WMoS3Se in P3m1 | GW (G0W0@LDA) (remark: doubtful) | calculated band gap: 1.29 eV
rock-salt cesium chloride | GW (G0W0@PBE) | calculated band gap: 7.64 eV [experimental value: CsCl (CsCl type, Pm-3m): band gap = 8.3 eV (mostly low-temperature values)]